An ordered monolayer of the alkene C8H7F9 (Si-H* + R-CH=CH2 → Si-CH2CH2R*, R = 1H,1H,2H,2H-perfluorohexyl) on Si(111) with every atop Si site capped by one H atom (2.61 molecules per nm², 1 per cell) was studied in optB88-vdW on rev-vdW-DF2 geometries (remark: not checked against measurements), where its reaction energy per molecule (from the uncoated surface and the gas, negative if favourable) equals -2.07 eV.

Within harmonic transition-state theory on rev-vdW-DF2, SiI₂* → SiI* + I* on Co/Si-terminated CoSi₂(110) (remark: this method missed its lab check on barriers) is found to have a log10 of the backward rate constant in s⁻¹ (300 °C, per site at unit coverages) of 5.3 and a log10 of the reaction probability per collision from the gas (300 °C) of 0.0.

Within PW6B95-D3(BJ)//ωB97X-D3(BJ), the gas-phase oxidative addition Ru(C2H5)Cp(CO) + HF → RuH(C2H5)CpF(CO) (remark: the same calculation in ωB97M-V missed its lab check on activation energies; part of the path wasn't followed, so the barrier may be higher) is found to have an activation enthalpy at 298 K (from separated reactants, singlet path) of 88.0 kJ/mol.

a near-interface V_Ga for Si₃N₄ on polar-face Al₀.₂₅Ga₀.₇₅N (3.9 Å into the Al0.25Ga0.75N from interface 2, the N face, (000-1), of Al0.25Ga0.75N against Si3N4, at a site bonded to 4 N) was studied in HSE06 hybrid DFT (remark: one site in one model; the defect moves or rebonds away from this site; this method missed its lab check), where its isotropic N-14 hyperfine coupling of the atom with the most spin (charge state -2) equals 32.8 MHz.

Within HSE06 on r2SCAN geometries, an O atom (bonded to 3 Ga; 2.79 Å from the defect) at an O vacancy (charge +2; the missing O was bonded to 1 In and 2 Ga; nearest metals Ga at 2.6 Å, In at 2.6 Å, Ga at 2.8 Å, Ga at 3.0 Å and Ga at 3.2 Å) in amorphous indium gallium zinc oxide with an atomic ratio of In:Ga:Zn = 1:4:1 (remark: such values missed their lab check; a learned potential made the glass) is found to have a quadrupole coupling C_Q of ¹⁷O of 5.27 MHz.

Within r2SCAN ΔSCF, a Ga atom (neighbours O at 1.82, 1.85, 1.88 and 1.90 Å; nearest metal Zn at 2.90 Å; 2.59 Å from the defect) at interstitial H (charge +1; as a hydroxyl; nearest metals Ga at 2.6 Å, In at 2.6 Å, In at 2.8 Å, In at 3.0 Å and In at 3.3 Å) in amorphous indium gallium zinc oxide with an atomic ratio of In:Ga:Zn = 4:1:1 (remark: not checked against measurements; a learned potential made the glass; the structure isn't a minimum in HSE06; includes a lasting rearrangement of the glass; without the cell's charged background, about 0.2 eV higher per unit of positive charge) is found to have a core-level Ga 2p binding-energy shift (relative to its element's mean in the defect-free film) of 0.37 eV.

Within HSE06 hybrid DFT, gold replacing aluminum (AuAl) in YAl₃N₄ [Cm, no. 8] (an ordered alloy, on the 2a site with 4 N neighbours at a mean 1.96 Å) is found to have a distance from the Au atom to its nearest neighbour, N (charge +4) of 2.05 Å, a displacement of the Au atom from the lattice site (charge +4) of 0.67 Å, a distance from the Au atom to its nearest neighbour, N (charge +3) of 2.08 Å, a displacement of the Au atom from the lattice site (charge +3) of 0.65 Å, a distance from the Au atom to its nearest neighbour, N (charge -1) of 2.11 Å and a displacement of the Au atom from the lattice site (charge -1) of 0.63 Å.

Within r2SCAN on HSE06 geometries, W on Al's site in wurtzite AlN [P63mc] (charge +2, spin 1/2, about Cs symmetry, nucleus: Al with 4 N at 1.86 to 1.94 Å, 3.08 Å from the atom with the most spin) is found to have a quadrupole coupling eQVzz/h of ²⁷Al of 8.29 MHz and a net spin on the atom (in its Voronoi cell) of 0.012 electrons.

Within optB88-vdW//rev-vdW-DF2, adsorbed SiH₃OC(CH₃)(CHC(CH₃)(O)) on Ir(100) (remark: the same calculation in rev-vdW-DF2 missed its lab check; a lower, chelated state may have been missed) is found to have an adsorption energy (negative if bound) of -2.08 eV and a formation energy (against CH4(g), H2O(g), SiH4(g) and H2(g)) of 2.92 eV.

gaseous Zn(OH) (name: hydroxozinc) was studied in binary-encounter-Bethe (BEB) theory on Hartree-Fock orbitals with an ωB97M-V threshold (remark: this method missed its lab check), where its peak total electron-impact ionization cross section equals 4.87 Å².

Within r2SCAN+rVV10, the band of the bend of GeH bonded to Ge and two Si (2 modes per cell) at the reacting site before the step O-H* + MoO2Cl2 → O-MoO2Cl* + HCl on Si₀.₅Ge₀.₅(100) with each dimer bearing OH at its Si end and H at its Ge end, on alternating sides from dimer to dimer along the row (1.2 nm² cell) (remark: one random arrangement of the alloy) is found to have a harmonic wavenumber of the band's lowest mode of 546 cm-1 and a harmonic wavenumber of the band's highest mode of 568 cm-1.

an O vacancy near the interface of amorphous ZrO2 on amorphous Al2O3 (5.4 Å into the amorphous ZrO2 from interface 1, total charge 0, reaction: the O vacancy + H2 → 2 H on its cations) was studied in r2SCAN+rVV10 (remark: one path at one site in one model; the start was held apart, and is no minimum; the H2 is bound to the site; not checked against measurements), where its reaction energy (final less initial state) equals -1.60 eV.